Calculated properties

Pt₃Zn₃Ga₂ (space group Pm) by DFT-PBE => mean distance from the Zn site to its first shell of neighbours 2.688 Å